Calculations on a neutral Si monovacancy (V_Si) (site 3 of 5) in Ge7Si5 [R3] (Ge-rich environment, 24 atoms per supercell) with PBEsol yield an energy of formation of 2.60 eV.